Computed values

PBEsol ΔSCF on r²SCAN geometries gives the Ti_Hf-N_i complex in m-HfO2 (charge +3, atom: O with 1 N at 1.44 Å and 3 Hf at 2.32 to 2.34 Å, 1.4 Å from the defect) (remark: such values missed their lab check) an oxygen 1s core-electron binding energy minus its value at the same site in the defect-free lattice of 2.57 eV and an O 1s BE shift referenced to the mean over O sites in the pristine host of 2.81 eV. r²SCAN on HSE06 geometries predicts that the Al_Si-Al_Si complex in hafnon (HfO4Si) (charge -1, spin 1/2, about Cs symmetry, nucleus: O with 1 Al at 1.73 Å and 2 Hf at 2.04 to 2.18 Å, 2.75 Å from the atom with the most spin, mean of 2 alike) (remark: this charge is never the stable one; in a test radical the isotropic part was over 25% off the all-electron value) has an a_iso(¹⁷O) of -8.98 MHz and an A_dip(¹⁷O) (A∥ = A_iso + 2A_dip) of -11.3 MHz. r²SCAN+rVV10//rev-vdW-DF2 gives cyclo[CH2CH2CH2CH2CH2CH2] adsorbed on Si-terminated C49-TiSi2(021) (axes a < c < b) (remark: the same calculation in rev-vdW-DF2 missed its lab check on binding energies) a ΔG of adsorption at 200 °C and a pressure of 10 Pa, harmonic adsorbate model of 0.71 eV, a ΔG of adsorption at 300 °C and a pressure of 10 Pa, harmonic adsorbate model of 0.93 eV and a ΔG of adsorption at 400 °C and a pressure of 10 Pa, harmonic adsorbate model of 1.15 eV. PBEsol on HSE06 geometries gives Cl on O's site next to Fe on Ga's site in β-Ga2O3 (C2/m) (charge +1, spin 5/2, on the O site with 3 Ga at a mean 1.91 Å and the Ga site with 6 O at a mean 2.00 Å, about C1 symmetry, nucleus: O with 2 Ga at 1.84 to 1.95 Å and 1 Fe at 1.95 Å, 1.95 Å from the atom with the most spin) an a_iso(¹⁷O) of -14.7 MHz, an A_dip(¹⁷O) (A∥ = A_iso + 2A_dip) of -2.28 MHz, an oxygen-17 quadrupole coupling constant (QCC) of 4.09 MHz and a Voronoi spin population of the atom of 0.190 electrons. PBEsol ΔSCF on r²SCAN+rVV10 geometries predicts that an O atom (bonded to Mo) of intact adsorbed MoO2Cl2 on hydroxylated (0001) surface of hexagonal La2O3 with 10.0 OH groups per nm² (adsorbed at a surface density of 0.83 × 10¹⁴ per cm²) (remark: its lab check passed, but had no case like this; one of several forms of this termination; the surface is metastable, as it has a lower form; partly dissociated, with a bond stretched by over 18%; the substrate's O line converged slowly; a bond of the surface opens; a little less sure, as it converged slowly) has a XPS chemical shift of O 1s from the substrate component of 2.01 eV. optB86b-vdW gives monolayer HfS2 supported by a polar CuGaP2Se6 monolayer (HfS2(√3×√3)/polar layer(1×1), interlayer twist 30°, polar layer strained to commensurability, its Cu-free face at the interface, its dipole away from the interface) (remark: not checked against measurements; rough, as the gap is nearly or fully closed; the polarity is only the starting one, as the polar layer doesn't keep both) a V(top vacuum) − V(bottom vacuum) of -0.237 V. LAK on r²SCAN geometries predicts that an In atom (bonded to 5 O; 2.83 Å from the defect) at an O vacancy (charge +2; the missing O was bonded to 2 In and 1 Ga; nearest metals Ga at 1.9 Å, In at 2.5 Å, In at 2.8 Å, In at 3.2 Å and In at 3.6 Å) in a-InGaO (In:Ga = 2:1) (remark: such values missed their lab check, which had only other elements; a learned potential made the glass; includes a lasting rearrangement of the glass) has a ¹¹⁵In NQCC (C_Q) of 195 MHz. rev-vdW-DF2 gives the reaction HCOOH* → HCO* + OH* on Mo(321) precovered with 1.2 PhEt per nm² (1.67 nm² cell, PhEt: ethylbenzene) (remark: this method missed its lab check on clean surfaces' barriers) an Ea from the adsorbed reactant of 0.25 eV and a reverse activation barrier from the separately adsorbed products of 1.97 eV. optB88-vdW//rev-vdW-DF2 gives the CH2CH2OH adsorbate on the Rh(111) slab with a pre-existing adlayer of 1.9 Cp rings/nm² (1.57 nm² of surface per periodic cell) (remark: the same calculation in rev-vdW-DF2 missed its lab check on clean surfaces) a formation energy (gas-phase references: CH4, H2O, H2) of 1.45 eV. PBEsol ΔSCF on r²SCAN geometries gives the O_N-Zn_Al complex in wurtzite AlN (charge 0, atom: O with 3 Al at 1.87 to 1.88 Å and 1 Zn at 2.25 Å, part of the defect) (remark: such values missed their lab check) an O 1s core-level shift with respect to O_N in the +1 charge state of -1.11 eV. LAK on r²SCAN geometries predicts that a Zn atom (bonded to 4 O; 3.14 Å from the defect) at interstitial H (charge -1; as a hydroxyl; nearest metals Zn at 2.4 Å, Ga at 2.4 Å, Ga at 2.6 Å, Ga at 2.8 Å and Zn at 3.1 Å) in amorphous In-Ga-Zn oxide (In:Ga:Zn = 1:3:6) (remark: such values missed their lab check; a learned potential made the glass; metals trap two of the electrons, and in HSE06 such forms are almost never as stable as charge +1) has a ⁶⁷Zn NMR quadrupolar coupling parameter C_Q of -14.2 MHz. ωB97M-V//r²SCAN+rVV10 predicts that the reaction Ti(acnac)2* + Hacnac(g) → Ti(acnac)3* + H* (on O) (acnac = 4-iminopent-2-en-2-olate) at a top Ti atom (originally bonded to 5 O) on bare rutile TiO2(110) (1.15 nm² cell) (remark: not checked against measurements; a state may be metastable; crowded by its periodic images; sensitive to the slab's thickness) has a reaction energy for uptake of the ligand of -0.87 eV. r²SCAN with HSE06 band edges gives Rh on Cd's site in zinc-blende CdS (F-43m) (remark: less sure for a partly filled d or f shell) a transition level ε(2+/+) measured from the VBM of 0.30 eV, a transition level ε(2+/+) measured down from the CBM of 1.81 eV, a transition level ε(+/0) measured from the VBM of 0.72 eV and a transition level ε(+/0) measured down from the CBM of 1.39 eV. DFT-HSE06 predicts that the C_i-C_i complex in 4H-CSi (P6_3mc) (ground-state configuration in each charge state) (remark: not checked against measurements) has a change in charged-state formation energy at EF = VBM, q = +2, hydrostatic ΔV/V = -1.5% of 426 meV, a change in charged-state formation energy at EF = VBM, q = +2, hydrostatic ΔV/V = +1.5% of -412 meV, a ΔE_form (-2% biaxial strain, (001) plane, q = +2, EF at VBM) of 1582 meV, a ΔE_form (+2% biaxial strain, (001) plane, q = +2, EF at VBM) of -1176 meV, a strain-induced shift in formation energy for the lowest-energy defect orientation, uniaxial stress along [100], -1% strain, q = +2, EF = E_VBM of 203 meV and a strain-induced shift in formation energy for the lowest-energy defect orientation, uniaxial stress along [100], +1% strain, q = +2, EF = E_VBM of -306 meV. LAK on r²SCAN geometries gives an O atom (bonded to 3 In and 1 Zn; 3.15 Å from the defect) at an O vacancy (charge +2; the missing O was bonded to 4 In and 1 Zn; nearest metals In at 2.3 Å, In at 2.3 Å, Zn at 2.4 Å, In at 2.4 Å and In at 2.5 Å) in a-InZnO (In:Zn = 2:1) (remark: such values missed their lab check; a learned potential made the glass) a NQCC C_Q for ¹⁷O of -2.89 MHz. RPBE on r²SCAN geometries gives Pt_N in NTa2 (P-31m) (most stable of the symmetry-inequivalent sites) (remark: not checked against measurements) a Pt impurity formation energy, referenced to bulk Pt and N2 of 6.52 eV. PBEsol with a finer k-mesh on r²SCAN+rVV10 geometries gives a ferroelectric o-phase (Pca21) Hf0.5Zr0.5O2 (001) layer between two grounded Ti-terminated TiN (111) contacts (8 cation planes thick, ordered alloy, rock-salt TiN strained to fit the film, abrupt single-domain model, polarization counted from cubic fluorite, with Nb in place of the metal of the electrode's first plane at its top interface) (remark: not checked against measurements) an energy difference between the two polarisation directions (upward minus downward) of -0.33 J m⁻². harmonic transition-state theory on rev-vdW-DF2 predicts that the reaction N2H4* → 2 NH2* on Ru(0001) precovered with 1.3 cod per nm² (1.59 nm² cell, cod: 1,5-cyclooctadiene) (remark: this method missed its lab check on clean surfaces' barriers; any barrier to entering the layer is left out) has a log10 of the unblocked reaction probability per gas-surface encounter at 300 °C (no blocking by the layer) of 0.0. a mean-field microkinetic model on RPBE//rev-vdW-DF2 (worse than guessing on published processes) gives thermal ALD of Ni on Ni(111) from Ni(tmeda)Cl2, then (CH3)3CNH2 (doses: 10 Pa for 2 s then 100 Pa for 10 s, with 5 s purges, tmeda: tetramethylethylenediamine) (remark: this model missed its lab check; the model has no sink for the precursor's carbon, so any that stays limits growth; the precursor may be bound too weakly, as this method favours another spin; no growth of Ni, with solid C favoured; that may be false, as this functional puts deposition too far uphill) a net Ni atom uptake per ALD cycle at 100 °C of 0.00 atoms/nm², a net Ni atom uptake per ALD cycle at 200 °C of 0.00 atoms/nm² and a net Ni atom uptake per ALD cycle at 300 °C of 0.019 atoms/nm². DFT-PBEsol gives the band of the O-H stretch of hydrogen-bonded OH bonded to Hf (one mode per cell) at the reacting site after the step O-Hf(C5H5)(NMe2)(OH)* + H2O → O-Hf(C5H5)(OH)2* + HNMe2 (earlier: HfCp(NMe2)3 binds at O-H and loses NMe2 as HNMe2, then H2O replaces the grafted group's NMe2 with OH, releasing HNMe2) on (101) surface of α-cristobalite SiO2 with 4.9 Q³ silanols/nm² (cell covering 1.6 square nanometres) (remark: not checked against measurements; the product may have lower forms; rough, from few k-points) an IIR per cell (in-plane, x + y) of 1300 km/mol. r²SCAN with HSE06 band edges gives Au_i in ferroelectric LiNbO3 (R3c) (best-case growth conditions for incorporation, μ_Au = 0 eV with the elemental standard state as zero) (remark: a lower state may be missing; an unsure finite-size correction; the guest may have taken a host atom's site; not checked against measurements) a formation energy (charge +5, Fermi level at VBM) of -7.75 eV. TASK on r²SCAN geometries predicts that AlAs (F-43m) with Sn replacing 3.12% of the Al atoms (6.8×10²⁰ cm⁻³) (periodic charge-neutral doping, pristine r2SCAN lattice constants, SOC not included) (remark: the same calculation in HSE06 missed its lab check; dopant states pin the Fermi level, so the carrier count is an estimate) has a calculated ΔEg on doping (host-like band edges) of -0.029 eV. PBEsol ΔSCF on r²SCAN+rVV10 geometries predicts that a C atom (bonded to N and 3 C) of intact adsorbed tBuNH2 on Ir(111)-(2×2) with 0.25 ML of O in fcc sites (adsorbed at a surface density of 0.98 × 10¹⁴ per cm²) (remark: its lab check passed, but had no case like this) has an EB(C 1s) (EF = 0, calibrated to one experimental line) of 285.91 eV. TASK on r²SCAN geometries predicts that CdTe (F-43m) with Br replacing 3.12% of the Te atoms (4.5×10²⁰ cm⁻³) (periodic impurity array (q = 0), undoped r2SCAN+rVV10 latt. params., w/o SOC) (remark: not checked against measurements) has a Fermi velocity relative to that of the undoped band, corrected for supercell zone folding of 0.98, a retained spectral weight (unfolded band, Fermi surface) of 89 %, a proportion of the band's wavefunction weight on Br sites at E = EF of 2.1 % and a projected weight of the undoped band on the atom to be replaced, at the Fermi surface of 1.5 %. HSE06 ΔSCF on r²SCAN geometries predicts that a Ga atom (with a share of the trapped electrons; neighbours O at 1.83, 1.88 and 1.95 Å; nearest metal In at 2.63 Å; 2.48 Å from the defect) at an O vacancy (charge 0; the missing O was bonded to 1 In, 1 Ga and 1 Zn; nearest metals Zn at 2.1 Å, In at 2.3 Å, Ga at 2.5 Å, Ga at 2.6 Å and Zn at 3.2 Å) in a-InGaZnO (In:Ga:Zn = 3:2:1) (remark: not checked against measurements; a learned potential made the glass) has a gallium 2p core-level binding energy minus its mean value in the film without defects of -0.25 eV. r²SCAN on HSE06 geometries gives the Si_Zr-Ti_Zr complex in monoclinic O2Zr (charge -1, spin 1/2, about C1 symmetry, nucleus: O with 1 Ti at 2.06 Å and 3 Zr at 2.18 to 2.31 Å, 2.06 Å from the atom with the most spin) an oxygen-17 quadrupole coupling constant (QCC) of -0.91 MHz and a Voronoi spin population of the atom of 0.006 electrons. HISS gives Tc on Si's site in beta-Si3N4 (P63/m) (net spin 2 μB at charge +1 and 1 μB at charge 0) (remark: such values missed their lab check) an emission linewidth at 0 K for electron capture by the +1 charge state of 0.54 eV and an emission FWHM at 0 K for hole capture in charge state 0 of 0.53 eV. DFT-HSE06 predicts that V_As near the interface of coherently strained Al0.25Ga0.75As on GaAs(001) (GaAs side of interface 1, depth 6.4 Å, 4 Ga first neighbours) (remark: one site in one model; a metastable level; the defect moves or rebonds away from this site; not converged with the cell's size; this method missed its lab check; includes rebonding) has a trap energy ET − Ev in GaAs band-edge reference, vertical transition -1 → -2 of 1.62 eV, a lattice relaxation energy following the vertical -1 → -2 transition of 0.43 eV, a trap energy ET − Ev in GaAs band-edge reference, vertical transition -2 → -1 of 0.39 eV, a lattice relaxation energy following the vertical -2 → -1 transition of 0.79 eV and a mass-weighted displacement ΔQ between charge states -1 and -2 of 19.0 amu^½ Å. PBE0-D3(BJ)/SMD//B3LYP-D4 gives the SiH2(SiH3)-SiH3 + HO2⁻ reaction in water (Si–Si bond oxidation, silicon cluster model) (extra explicit H2O: 2, etchant: 1 mol/L, reaction type: multistep oxidation) (remark: this method missed its lab check) an activation free energy at 25 °C (largest rise from the reactants or any earlier minimum) of 51.3 kJ mol⁻¹ and a log10 k (Eyring, per bond, k in s⁻¹, 25 °C, 1 M etchant) of 3.8. TASK predicts that near-interfacial O_i defect in an a-Al2O3/a-InGaZnO4 stack (1.5 Å into the amorphous InGaZnO4 from interface 2, bonded to 1 In + 2 O at charge +2, bonded to 1 Al + 1 Ga + 1 In + 1 Zn at charge -2) (remark: one site in one model; shallow levels aren't counted; includes a wider rearrangement of the stack; its depth differs with its charge) has a q(EF = E_VBM), a-InGaZnO4 of 1 e and an equilibrium charge state at EF = EC in a-InGaZnO4 of -2 e. rev-vdW-DF2//r²SCAN+rVV10 predicts that the reaction 1/2 H2(g) → H(surface) on initially clean InP(110) after adsorption of 12.2 H atoms per nm² (simulation cell with a 1.47 nm² cross-section parallel to the surface) (remark: r2SCAN+rVV10 missed its lab check on metals; a rebuilt layer, which a real surface needn't reach) has a mean ΔE_rxn from 10.9 nm⁻² up to this coverage of 0.41 eV. DFT-r2SCAN predicts that a Zn atom (bonded to 4 O; 2.91 Å from the defect) at an O vacancy holding two H (charge 0; as two H on metals; the missing O was bonded to 2 In and 2 Zn; nearest metals Zn at 2.1 Å, Zn at 2.1 Å, In at 2.2 Å, In at 2.8 Å and Zn at 3.2 Å) in a-InZnO (In:Zn = 1:5) (remark: not checked against measurements; a learned potential made the glass; with the core hole its sign may differ) has an initial-state Zn 1s core-level shift (CLS) from the mean Zn binding energy in the defect-free film of 0.06 eV and a Zn 1s BE shift (initial state only, same atom, defective minus pristine) of 0.09 eV.